Simulation summary

Within r²SCAN+D3(BJ), ordered In0.625Ga0.375Se (space group P3m1, #156) (+1.2% shear strain between [0001] and [1-100]) is found to have an energy relative to the unstrained cell of 0.107 meV/atom and a shear stress of 0.109 GPa.